Computed values

According to DFT-PBEsol, Cr5Ge (Cmmm) has an E_f of -0.05 eV per atom. At the DFT-HSE06 level, ordered Sr₁.₅Ca₀.₅CuSb (P4̄m2, No. 115) shows an E_f of -0.63 eV per atom. According to MACE-MPA-0 (machine-learned potential), BaSrCaMgCd2Sb2As2 (Cm) (2 + 2 superlattice) has a mean atomic volume of 29.2 A^3/atom. At the DFT-r2SCAN level, TiRhCu2Ni2 (Imm2) (1 + 1 superlattice) shows a mean atomic volume of 12.1 A^3/atom.